Simulation summary

We ran RPBE//rev-vdW-DF2 on the reaction Cu(dmap)2* → Cu(dmap)* + dmap* on Al-terminated θ-CuAl2(001) (dmap: 1-dimethylamino-2-propoxide) (remark: a bond is so stretched that an adsorbate may be little more than its pieces) and found that its activation barrier from the adsorbed reactant is 0.06 eV.
We ran r2SCAN+rVV10 on the reaction Mn(CF3COO)* + Cl* → Mn vacancy + MnCl(CF3COO)(g) at a top Mn atom (originally bonded to 5 Cl) on (10-14) MnCl2 (surface area of 1.58 nm² per cell) (remark: not checked against measurements) and found that its desorption energy of the etch product is 2.95 eV.
When the Ga_Zr-Ge_Zr associate in baddeleyite (ZrO2) (charge 0, spin 1/2, about C1 symmetry, nucleus: Zr with 7 O at 2.07 to 2.24 Å, 3.89 Å from the atom with the most spin) is calculated with r2SCAN on HSE06 geometries (remark: a lower, rearranged state exists; the isotropic part is numerically unsure by about 3 MHz; the isotropic part lacks core polarization; in a test radical the isotropic part was over 25% off the all-electron value), the isotropic ⁹¹Zr hyperfine coupling a is 1.69 MHz.
We ran transition-state theory on r2SCAN+rVV10 on one C atom on free-standing monolayer 1H-WSe2 with one Se vacancy in the upper face (remark: not checked against measurements; bonds of the sheet break open; only between two bound sites, not for getting free; rough, by a factor of ten or more; no tunnelling) and found that its log10 of the rate of crossing the barrier through the sheet in s⁻¹ (from where it lands from above, 25 °C) is -72.9, its log10 of the prefactor for crossing the barrier through the sheet in s⁻¹ (from where it lands from above, 25 °C) is 13.1, its log10 of the rate of crossing the barrier through the sheet in s⁻¹ (from where it lands from above, 400 °C) is -25.0 and its log10 of the prefactor for crossing the barrier through the sheet in s⁻¹ (from where it lands from above, 400 °C) is 13.1.
When the band of the antisymmetric deformation of CH3 bonded to N (the higher in wavenumber of 2 such; 2 modes per cell) at the reacting site before the step NMe2* + H* → HNMe2 (earlier: HNMe2 dissociates at a bond to H) on bare Rh(111) (1.0 nm² cell) is calculated with DFT-PBEsol (remark: not checked against measurements), the infrared intensity (per cell, field normal to the surface) is 2.5 km/mol.
When Mn-on-Si substitution at the tetragonal-WSi2(110)/3C-SiC(111) coincidence interface, Si-terminated on the SiC side (areal solute density 1/0.71 nm⁻², commensurate 4:9 surface cells, θ = 0.2°, ε(SiC) = -1.7%, -2.5%) is calculated with DFT-PBEsol (remark: the same calculation in r2SCAN missed its lab check; an idealized interface, with no sites tried inside the SiC; includes a transfer of charge that parted faces wouldn't have), the Rice-Wang change in the work of separation per solute atom (negative if embrittling) (solute on the SiC fracture surface) is 1.45 eV.
When the reaction O-SiHCl2* + N2O → O-SiCl2(OH)* + N2 (oxidant's insertion; following O-H* + SiHCl3 → O-SiHCl2* + HCl; the grafted Si is bonded to one O of the surface) on α-cristobalite SiO2(101) at a hydroxyl coverage of 4.9 nm⁻² (one OH per silanol Si) (in-plane supercell area of 1.63 nm²) is calculated with r2SCAN+rVV10, the change in the cell's outward dipole (after the step, with any gaseous product gone, from the surface before the step) is 0.28 e Å.
We ran DFT-HSE06 on polar orthorhombic (Pca21) HfO2 with Mg on 3.12% of the cation sites and Nb on 6.25% of the cation sites (stress-free, one quasi-random Hf29Nb2MgO64 cell) (remark: not checked against measurements) and found that its lattice constant a is 5.240 Å, its lattice constant b is 5.019 Å and its lattice constant c is 5.052 Å.
When the Sb_Zn defect in GaInZnO4 [R3m] (modeled as ordered, net defect charge +2 e, total spin 1/2) is calculated with DFT-r2SCAN, the displacement of Sb from the lattice site is 0.05 Å.
When Cu2Lu [Imma] is calculated with DFT-PBEsol, the lattice constant a is 4.1819 Å, the lattice constant b is 6.5138 Å and the lattice constant c is 7.1482 Å.
We ran ωB97M-V/C-PCM//B3LYP-D4 on the aqueous cleavage of the Hf-O bond of Hf(OH)3-OY(OH)2(H2O) (a cluster model of doped or mixed HfO2) by HF2⁻ (3 further explicit waters, etchant at 1 mol/L, a path on which the metal first binds the new group) (remark: this method missed its lab check; includes the metal's uptake of water; the metal may hold too few waters; forms with a further bridge, which can be much lower, were left out) and found that its Gibbs energy of the second transition state relative to the separated reactants (Hf-F forms, 25 °C) is -160.5 kJ/mol, its Gibbs energy of the second intermediate relative to the separated reactants (with the bond whole and a new group other than water on the metal, 25 °C) is -245.1 kJ/mol and its Gibbs energy of the third transition state relative to the separated reactants (Hf-O breaks, 25 °C) is -174.3 kJ/mol.
We ran r2SCAN ΔSCF on r2SCAN+rVV10 geometries on a C atom (bonded to 2 H, N and C; one of 4 alike) of intact adsorbed Hf(NEtMe)4 on bare (001) surface of C54-TiSi2 (surface coverage 0.64 nm⁻²) (remark: not checked against measurements; the thin slab distorts; the surface is metastable, as it has a lower form; the hole is probably overscreened in this small cell; a charge-transfer final state, so the main line may lie higher) and found that its core-level C 1s binding-energy shift (relative to C bonded to 2 H, N and C in gaseous Hf(NEtMe)4, after adding the adsorbate-free surface's work function) is -0.42 eV and its final-state (screening) part of the C 1s shift (relative to C bonded to 2 H, N and C in gaseous Hf(NEtMe)4, after adding the adsorbate-free surface's work function) is -1.28 eV.
When Fe migration by the vacancy mechanism in Ru2Al3 [I4/mmm] (on Al's site, paired with a vacancy of Al) is calculated with PBEsol on r2SCAN geometries (remark: not checked against measurements), the solute-vacancy binding energy (positive if they attract) is 0.15 eV.
We ran rev-vdW-DF2 on Ir(Me-amd)(CO)2 adsorbed on Ir(111) precovered with 7.4 Si per nm² (1.61 nm² cell, Me-amd: N,N'-dimethylacetamidinate) (remark: the surface itself rearranges) and found that its shortest bond from adsorbate Ir to surface Si is 2.36 Å, its shortest bond from adsorbate N to surface Si is 1.84 Å, its longest C-N bond length within the adsorbate is 1.46 Å, its C-C bond length within the adsorbate is 1.50 Å, its Ir-N bond length within the adsorbate is 2.17 Å and its longest Ir-C bond length within the adsorbate is 1.93 Å.
When the reaction SiH3* → SiH2* + H* (decomposition of an adsorbed fragment; the group's H moves to a surface Ge atom that is two bonds from its site, and its Si atom bonds to a surface Ge atom that is two bonds from its site) at the two atoms of one dimer (Ge-SiH3 and Ge-H) on otherwise clean Ge(001)-2×1 with an in-plane strain of −1.5% (A = 2.48 nm² per surface cell) is calculated with RPBE//r2SCAN+rVV10 (remark: not checked against measurements; a state with two lone dangling bonds may have a lower, spin-polarized form), the reaction energy is 0.54 eV.
We ran RPBE//rev-vdW-DF2 on the reaction Ni(CH3CH(CH2)CH3)Cl* + H* → NiCl* + CH3CH(CH3)CH3* on Al-terminated Ni2Al3(10-11) (remark: the path may rise further; only an estimate, as no saddle converged) and found that its activation barrier from the separately adsorbed reactants is 0.95 eV.
When gaseous PdH(acac) (name: (acetylacetonato)hydridopalladium) is calculated with G0W0@ωB97X-D3(BJ)//ωB97X-D3(BJ) (remark: not checked against measurements), the binding energy of occupied level 13 (counted from the highest, with levels of like energy grouped) is 15.1 eV, the binding energy of occupied level 14 (counted from the highest, with levels of like energy grouped) is 16.2 eV, the binding energy of occupied level 15 (counted from the highest, with levels of like energy grouped) is 16.6 eV, the binding energy of occupied level 16 (counted from the highest, with levels of like energy grouped) is 17.7 eV, the binding energy of occupied level 17 (counted from the highest, with levels of like energy grouped) is 19.3 eV and the binding energy of occupied level 18 (counted from the highest, with levels of like energy grouped) is 22.6 eV.
When the Ir_Si defect in 4H-SiC (4H polytype, charge -1, spin 1, on the hexagonal site of Si, about Cs symmetry, nucleus: Si with 4 C at 1.84 to 1.89 Å, 3.12 Å from the atom with the most spin) is calculated with r2SCAN on HSE06 geometries (remark: the ground state is unsure; the isotropic part lacks core polarization), the isotropic ²⁹Si hyperfine coupling a is -11.8 MHz and the axial ²⁹Si hyperfine coupling b (A∥ = a + 2b) is -0.81 MHz.
When randomly distributed O interstitials in Mo3Si [Pm-3n] (mean over directions with stationary atoms, 3.1 defects for every 100 sites of the host lattice) is calculated with PBEsol + Kubo-Greenwood (remark: not checked against measurements; the interstitials may not be on their most stable site; another site could change it twofold or more), the residual resistivity is 43.7 μΩ cm and the residual resistivity per defect concentration is 14 μΩ cm per % of sites.
When one impact of a neutral 5 eV H atom on adsorbate-free amorphous Al2O3 (normal incidence, impact parameters 0.79 Å to O (0.6 Å deep) and 0.88 Å to Al (1.2 Å deep), slab at 0 K, depth measured from the topmost host atom, positive inward) is calculated with r2SCAN molecular dynamics (remark: one trajectory, not a mean; a learned potential made the glass), the kinetic energy of the slab (at 0.3 fs) is 0.00 eV, the kinetic energy of the slab (at 2.3 fs) is 0.00 eV, the kinetic energy of the slab (at 4.3 fs) is 0.00 eV, the kinetic energy of the slab (at 6.4 fs) is 0.02 eV, the kinetic energy of the slab (at 9.1 fs) is 0.30 eV and the kinetic energy of the slab (at 10.1 fs) is 0.54 eV.
When the decomposition of surface-bound Si2H6 to surface-bound SiH3SiH2 and H on Mo(321) with 5.4 coadsorbed Si atoms per nm² (in-plane cell area 1.11 nm²) is calculated with optB88-vdW//rev-vdW-DF2 (remark: the same calculation in rev-vdW-DF2 missed its lab check on clean surfaces' barriers; a bond is so stretched that an adsorbate may be little more than its pieces), the reverse activation barrier from the separately adsorbed products is 0.86 eV.
We ran rev-vdW-DF2 on NH2 adsorbed on Ru(10-15) precovered with 1.2 chd per nm² (1.69 nm² cell, chd: 1,3-cyclohexadiene) (remark: this method missed its lab check on clean surfaces) and found that its formation energy (against NH3(g) and H2(g)) is -1.11 eV.
We ran r2SCAN with HSE06 band edges + a hydrogenic model with r2SCAN's band mass on the Gd_Mg defect in ordered Mg0.5Zn0.5O [Pmc2_1] (ordered phase of the alloy, optimal growth conditions for incorporation, chemical potentials of -4.45 eV (Gd) and -2.66 eV (Mg) relative to their elemental references) (remark: the host itself is unstable; the chemical potentials are unsure; the guest's 4f shell is frozen; not checked against measurements) and found that its formation energy with Fermi level at valence band top (charge 0) is 1.62 eV.
When Nb on Ru's site in amorphous Ru80P20 (mean over sites) is calculated with DFT-r2SCAN (remark: this method missed its lab check; a learned potential made the glass; sites were chosen for an easy hop of the host's atom), the activation energy of the vacancy hop relative to Ru's own (barrier difference less binding) is -0.73 eV.
When thermal ALD of Cu on the Cu(111) surface from alternating pulses of [CuCl]3 and (CH3)3CNH2 (doses: 10 Pa for 2 s then 100 Pa for 10 s, with 5 s purges) is calculated with a mean-field microkinetic model on RPBE//rev-vdW-DF2 (worse than guessing on published processes) (remark: this model missed its lab check; growth may be false or begin too cold, as the functionals may put it too far downhill; no growth of Cu), the net Cu growth per cycle (100 °C) is 0.00 atoms/nm², the net Cu growth per cycle (200 °C) is 0.00 atoms/nm², the net Cu growth per cycle (300 °C) is 0.00 atoms/nm² and the net Cu growth per cycle (400 °C) is 0.00 atoms/nm².
We ran B3LYP-D4/C-PCM on the transition state in the aqueous oxidation of the Si-Si bond of Si(SiH3)F2-SiH3 (a cluster model of silicon) by H2O2 (no further explicit waters, etchant at 1 mol/L, one-step oxidation; at this point: 2 Si-O bonds form, Si-Si breaks, O-O breaks and H transfer) (remark: a closed shell was kept, though an open one is lower) and found that its Si-Si distance (bond to the leaving group) is 2.484 Å, its magnitude of the imaginary frequency is 501 cm-1, its Si-O distance (forming bond) is 1.854 Å and its angle between the forming bond and the bond to the leaving group is 73 degrees.
When SiCl2CH3* dissociation to SiClCH3* + Cl* on the Ti5Si3(0001) surface exposing both Si and Ti is calculated with rev-vdW-DF2 (remark: this method missed its lab check; the program warned about an electronic state; no saddle was found on the path), the energy of the proposed path's top above the adsorbed reactant is 0.64 eV.
When the gas-phase proton-transfer reaction Ir(CH3O)F5 + CH3OH → Ir(CH3O)2F4 + HF is calculated with PW6B95-D3(BJ)//ωB97X-D3(BJ) (remark: the same calculation in ωB97M-V missed its lab check on transition metals' reaction enthalpies; strong spin-orbit coupling is left out), the reaction enthalpy at 298 K is -58.5 kJ/mol.
We ran DD-RSH-CAM on the Cd_Y defect in YAG (Al5Y3O12) [Ia-3d] (remark: this charge state isn't settled) and found that its distance from the Cd atom to its nearest neighbour, O (charge +3) is 2.27 Å, its displacement of the Cd atom from the lattice site (charge +3) is 0.31 Å, its distance from the Cd atom to its nearest neighbour, O (charge +2) is 2.22 Å and its displacement of the Cd atom from the lattice site (charge +2) is 0.32 Å.
When a surface O atom (bonded to Ti, and to Ti of the adsorbate; accepting an H bond from O; 0.1 Å below the adsorbate-free surface's top heavy atom; one of 2 alike) beside the adsorbed product of the step O-H* + O-Ti(NEtMe)3* → (O)2Ti(NEtMe)2* + HNEtMe (earlier: Ti(NEtMe)4 binds at O-H and loses NEtMe as HNEtMe) on surface-hydroxylated anatase TiO2(001) (4.7 OH_t/nm²) (surface coverage 0.78 nm⁻²) is calculated with r2SCAN on r2SCAN+rVV10 geometries (remark: the real surface's full reconstruction is left out; the product may have lower forms), the Bader charge of O (ground state) is -1.16 e and the Bader charge of O (with the core hole, counting its charge) is -0.74 e.
We ran DD-r2SCAN on the Sn_In-V_In associate in ZB InP (most favourable atomic arrangement for each defect charge) and found that its lowest principal value of the elastic dipole (positive if it expands the crystal) (charge -2, Fermi level at the valence band top) is -9.6 eV, its middle principal value of the elastic dipole (positive if it expands the crystal) (charge -2, Fermi level at the valence band top) is -9.4 eV and its highest principal value of the elastic dipole (positive if it expands the crystal) (charge -2, Fermi level at the valence band top) is -8.8 eV.
We ran DFT-PBEsol on an isolated Ag adatom on Zn(0001) (remark: the same calculation in r2SCAN+rVV10 missed its lab check on barriers) and found that its hopping diffusion barrier in the easiest direction is 0.055 eV.